DFT results

Calculations on a neutral Sb antisite on the Mg site in tetragonal MgSb$_{2}$O$_{6}$ [P4$_{2}$/mnm, tetragonal] (supercell of 36 atoms) with r2SCAN yield a mean outward relaxation of the nearest neighbours around the defect of 0.106 Å and a max. displacement of host atoms of 0.143 Å.
With PBEsol, we obtain for a neutral C antisite on the Si site (site 5 of 6) in triclinic Si$_{6}$Ge$_{3}$CSn$_{2}$ [P1, triclinic] (supercell of 36 atoms) (remark: doubtful: the result may have an error that comes from the set-up or the analysis) a mean outward relaxation of the nearest neighbours around the defect of -0.388 Å.
With PBEsol, we obtain for a neutral Se antisite on the Te site in rhombohedral Pb$_{4}$Se$_{3}$Te [R-3m, rhombohedral] (supercell of 32 atoms) a mean outward relaxation of the nearest neighbours around the defect of -0.091 Å and a max. displacement of host atoms of 0.094 Å.
With PBEsol, we obtain for a neutral Zr antisite on the Hf site (site 1 of 2) in monoclinic Hf$_{3}$ZrTi$_{2}$N$_{6}$ [P2/m, monoclinic] (supercell of 24 atoms) a mean outward relaxation of the nearest neighbours around the defect of 0.032 Å and a max. displacement of host atoms of 0.034 Å.
With PBE, we obtain for neutral tellurium on the sulfur site in Cd3SSeTe [Imm2] (30-site supercell) a mean outward relaxation of the nearest neighbours around the defect of 0.226 Å and a max. displacement of host atoms of 0.253 Å.
With r²SCAN+D3(BJ), we obtain for a neutral S vacancy (site 2 of 4) in WMo3S4Se4 [P3m1] (36-atom cell) a mean outward relaxation of the nearest neighbours around the defect of 0.008 Å and a max. displacement of host atoms of 0.098 Å.
With PBEsol, we obtain for a neutral Ir-on-Y antisite in C15 YIr2 [Fd-3m] (24-atom cell) a mean outward relaxation of the nearest neighbours around the defect of -0.065 Å and a max. displacement of host atoms of 0.195 Å.
With rev-vdW-DF2, we obtain for a neutral Ta vacancy in TaMoS3Se [P3m1] (24-atom cell) a mean outward relaxation of the nearest neighbours around the defect of 0.042 Å and a max. displacement of host atoms of 0.076 Å.
Calculations on a neutral In vacancy in trigonal Cu$_{2}$InScO$_{4}$ [P-3m1, trigonal] (supercell of 32 atoms) with PBEsol yield a mean outward relaxation of the nearest neighbours around the defect of 0.181 Å and a max. displacement of host atoms of 0.302 Å.
Calculations on a neutral Ga vacancy (site 1 of 3) in monoclinic ScGa$_{3}$O$_{6}$ [Cm, monoclinic] (supercell of 30 atoms) with PBE yield a mean outward relaxation of the nearest neighbours around the defect of 0.214 Å and a max. displacement of host atoms of 0.363 Å.
Calculations on a neutral Cd vacancy in rhombohedral ScCdInO$_{4}$ [R3m, rhombohedral] (supercell of 28 atoms) with PBEsol yield a mean outward relaxation of the nearest neighbours around the defect of 0.126 Å and a max. displacement of host atoms of 0.141 Å.
With PBE, we obtain for a neutral Ta vacancy in monoclinic TaWSi$_{4}$ [C2/m, monoclinic] (supercell of 36 atoms) a mean outward relaxation of the nearest neighbours around the defect of -0.064 Å and a max. displacement of host atoms of 0.108 Å.
Calculations on a neutral S vacancy (site 3 of 3) in trigonal NbWS$_{3}$Te [P3m1, trigonal] (supercell of 24 atoms) with PBE+D3(BJ) yield a mean outward relaxation of the nearest neighbours around the defect of -0.036 Å and a max. displacement of host atoms of 0.039 Å.
With PBE, we obtain for a neutral N vacancy (site 3 of 4) in orthorhombic TaMo$_{2}$N$_{3}$ [Pmm2, orthorhombic] (supercell of 24 atoms) a mean outward relaxation of the nearest neighbours around the defect of -0.017 Å and a max. displacement of host atoms of 0.090 Å.
With r2SCAN, we obtain for a neutral Ni vacancy (14-fold site) in hexagonal Th$_{2}$Ni$_{17}$ [P6$_{3}$/mmc, hexagonal] (supercell of 38 atoms) a mean outward relaxation of the nearest neighbours around the defect of -0.009 Å and a max. displacement of host atoms of 0.207 Å.
Calculations on a neutral Nb vacancy in rhombohedral NbSiC$_{2}$ [R3m, rhombohedral] (supercell of 28 atoms) with PBE yield a mean outward relaxation of the nearest neighbours around the defect of 0.094 Å and a max. displacement of host atoms of 0.105 Å.
Calculations on a neutral Ti-on-Ge antisite in Ti2SiGe [C2/m] (under +2.4% of biaxial strain in the (001) plane (on the ordered crystal's own axes), 36-atom cell) with PBE yield a mean outward relaxation of the nearest neighbours around the defect of -0.041 Å and a max. displacement of host atoms of 0.422 Å.
With rev-vdW-DF2, we obtain for a neutral Sn vacancy in tetragonal SnPbSeTe [P4/nmm, tetragonal] (supercell of 32 atoms) a mean outward relaxation of the nearest neighbours around the defect of -0.026 Å and a max. displacement of host atoms of 0.124 Å.
With PBE, we obtain for a neutral B vacancy (site 1 of 2) in orthorhombic ScVB$_{4}$ [Pmmm, orthorhombic] (supercell of 24 atoms) a mean outward relaxation of the nearest neighbours around the defect of 0.021 Å and a max. displacement of host atoms of 0.065 Å.
With PBE+D3(BJ), we obtain for a neutral Te antisite on the Se site (site 2 of 7) in trigonal Nb$_{4}$Se$_{7}$Te [P3m1, trigonal] (supercell of 36 atoms) a mean outward relaxation of the nearest neighbours around the defect of 0.071 Å and a max. displacement of host atoms of 0.079 Å.
With PBEsol, we obtain for a neutral P vacancy (next to 3 B and 1 Ga) in GaBP2 [R3m] (28-atom cell) a mean outward relaxation of the nearest neighbours around the defect of 0.165 Å and a max. displacement of host atoms of 0.658 Å.
With PBE, we obtain for a neutral Ta antisite on the Ag site in rhombohedral AgTaO$_{3}$ [R-3c, rhombohedral] (supercell of 30 atoms) a mean outward relaxation of the nearest neighbours around the defect of -0.374 Å and a max. displacement of host atoms of 0.644 Å.
With PBEsol, we obtain for a neutral In antisite on the Cu site in tetragonal AgCuIn$_{4}$ [I422, tetragonal] (supercell of 24 atoms) a mean outward relaxation of the nearest neighbours around the defect of 0.127 Å and a max. displacement of host atoms of 0.143 Å.
With PBEsol, we obtain for a neutral S vacancy (site 3 of 6) in monoclinic Cd$_{5}$HgS$_{6}$ [Cm, monoclinic] (supercell of 24 atoms) a mean outward relaxation of the nearest neighbours around the defect of -0.230 Å and a max. displacement of host atoms of 0.685 Å.